Calculated properties

Within r2SCAN+rVV10, the reaction Hf(OtBu)4 → C16H35HfO4* + H* (by C-H scission; Hf(OtBu)4 = tetrakis(tert-butoxo)hafnium) at a full inhibitor layer of ethanol (bound by EtOH → C2H5O* + ½ H2; 5.7 per nm²) on bare Ru(0001) slab (1.57 nm² cell) (remark: not checked against measurements; the inhibitors move aside, over an unknown barrier) is found to have a transition-state energy referenced to the reactants at infinite separation of 0.97 eV, an energy barrier with respect to the adsorbed state of 1.84 eV, a ΔE$_{TS}$ = E$_{TS}$(with inhibitor) − E$_{TS}$(without inhibitor), best site on each surface of 3.28 eV and a ΔE$_{r}$ for forming the adsorbed products from the non-interacting reactants of 0.65 eV.
The reaction O-[C3H9Si]* + Ir(acac)3 → O-Ir(acac)2* + [C3H9Si]acac (Ir(acac)3 = tris(acetylacetonato)iridium) at a full inhibitor layer of (dimethylamino)trimethylsilane (bound by SiMe3(NMe2) + H* → SiC3H9* + C2H7N; 0.7 per nm²) on SiOCH, modeled as methylated amorphous SiO$_{2}$ with 2.8 Si-CH$_{3}$ and 1.4 OH per nm² (1.45 nm² cell) was studied in ωB97M-V//r2SCAN+rVV10 (remark: not checked against measurements; from a constrained structure, not a true saddle; one patch of a glass that a learned potential made; the slab may have a lower form), where its transition-state energy referenced to the reactants at infinite separation equals 2.82 eV.
Within r2SCAN+rVV10, the reaction O-[C4H12NSi]* + MoF6 → O-MoF5* + [C4H12NSi]F at a full inhibitor layer of bis(dimethylamino)dimethylsilane (bound by SiMe2(NMe2)2 + H* → SiC4H12N* + C2H7N; 1.8 per nm²), less one molecule per cell, on amorphous Al2O3 with 7.2 OH per nm² (1.11 nm² cell) (remark: not checked against measurements; from a constrained structure, not a true saddle; one patch of a glass that a learned potential made; the slab has a lower form) is found to have a transition-state energy referenced to the reactants at infinite separation of -0.23 eV and an energy barrier with respect to the adsorbed state of 1.03 eV.
Within ωB97M-V//r2SCAN+rVV10, the reaction HfCl4 → HfCl3* + Cl* at a full inhibitor layer of aniline (bound by aniline + OH* → C6H6N* + H2O; 4.2 per nm²) on amorphous HfO2 with 6.7 OH per nm² (1.19 nm² cell) (remark: not checked against measurements; an unconfirmed saddle; one patch of a glass that a learned potential made; other bonds change too) is found to have a transition-state energy referenced to the reactants at infinite separation of 0.99 eV, an energy barrier with respect to the adsorbed state of 1.68 eV and a ΔE$_{TS}$ = E$_{TS}$(with inhibitor) − E$_{TS}$(without inhibitor), best site on each surface of 3.53 eV.
Within ωB97M-V//r2SCAN+rVV10, the reaction N-H* + HfCp(NMe2)3 → N-Hf(C5H5)(NMe2)2* + HNMe2 (HfCp(NMe2)3 = (cyclopentadienyl)tris(dimethylamido)hafnium) at a full inhibitor layer of benzenethiol (bound by PhSH + NH2* → C6H5S* + NH3; 3.4 per nm²), less one molecule per cell, on amorphous Si$_{3}$N$_{4}$ surface with 4.3 NH$_{2}$ nm⁻² and 4.3 NH nm⁻² (1.16 nm² cell) (remark: not checked against measurements; its edge-sharing tetrahedra may be unusually reactive; one patch of a glass that a learned potential made; the slab has a lower form) is found to have a transition-state energy referenced to the reactants at infinite separation of 0.67 eV, an energy barrier with respect to the adsorbed state of 1.66 eV, a ΔE$_{TS}$ = E$_{TS}$(with inhibitor) − E$_{TS}$(without inhibitor), best site on each surface of 1.21 eV, a ΔE$_{r}$ for forming the adsorbed products from the non-interacting reactants of 0.50 eV and an overall energy change of reaction from isolated reactants to isolated products of 0.03 eV.
The reaction Si-O + H2O → Si-OH + H-O of one molecule with one Si-O bond in organosilicate glass (SiCOH) with 25% of its bridges as Si-CH$_{2}$-Si (Si$_{32}$C$_{16}$O$_{48}$H$_{32}$ model) (at one 1.63 Å bond picked as typical, with the attacked Si bonded to 2 O and 2 C, and the leaving O to 2 Si at an angle of 145° to the bond) was studied in r2SCAN+rVV10 (remark: barely checked against measurements; the glass is a bond-switching model; probably about 0.2 eV too low, to judge by coupled cluster on molecules), where its energy of the transition state with respect to the separated reactants (free molecule and glass) equals 1.42 eV and its energy barrier relative to the most stable pre-reaction complex at the bond equals 1.97 eV.
Within r2SCAN+rVV10, the reaction Mo(CO)6 → Mo(CO)5* + CO* at a full inhibitor layer of butylphosphonic acid (bound by BuPO3H2 → PC4H10O3* + ½ H2; 5.4 per nm²), less one molecule per cell, on bare W(110) slab (1.48 nm² cell) (remark: not checked against measurements; a higher saddle may lie on the way; from a constrained structure, not a true saddle; the inhibitors move aside, over an unknown barrier; the reference layer relaxed to a lower form) is found to have a transition-state energy referenced to the reactants at infinite separation of 1.77 eV, an energy barrier with respect to the adsorbed state of 2.31 eV and a ΔE$_{TS}$ = E$_{TS}$(with inhibitor) − E$_{TS}$(without inhibitor), best site on each surface of 7.38 eV.
Within r2SCAN+rVV10, the reaction MoOF4 → MoOF3* + F* at a full inhibitor layer of aniline (bound by aniline → C6H6N* + ½ H2; 2.6 per nm²), less one molecule per cell, on bare Mo(110) slab (1.54 nm² cell) (remark: not checked against measurements; from a constrained structure, not a true saddle) is found to have a transition-state energy referenced to the reactants at infinite separation of -5.06 eV.
Within rev-vdW-DF2//r2SCAN+rVV10, the reaction [C6H5S]* + Ru(EtCp)2 → EtCp* + [C6H5S]Ru(EtCp) (Ru(EtCp)2 = bis(ethylcyclopentadienyl)ruthenium) at a full inhibitor layer of benzenethiol (bound by PhSH → C6H5S* + ½ H2; 5.4 per nm²), less one molecule per cell, on bare Cu(111) (1.48 nm² cell) (remark: not checked against measurements; a higher saddle may lie on the way; an inhibitor lifts off the surface, over an unknown barrier; from a constrained structure, not a true saddle) is found to have a transition-state energy referenced to the reactants at infinite separation of 2.89 eV and an energy barrier with respect to the adsorbed state of 3.41 eV.
The reaction Si2Cl6 → SiCl3* + SiCl3* on clean (100)-oriented TiN surface (1.16 nm² cell) was studied in optB88-vdW//r2SCAN+rVV10 (remark: r2SCAN+rVV10 missed its lab check on barriers), where its transition-state energy referenced to the reactants at infinite separation equals -2.56 eV.